Computed values

We ran HISS on a (Ga2Al)≡N• dangling bond near the Si3N4/polar Al0.25Ga0.75N interfaces (1.1 Å from the Si3N4/N-face Al0.25Ga0.75N(000-1) interface (interface 2), on the Al0.25Ga0.75N side) (remark: one site in one model; the same calculation in HSE06 failed its lab check on Si and SiC) and found that its transition level above valence band of Al0.25Ga0.75N (0/-1) is 2.05 eV.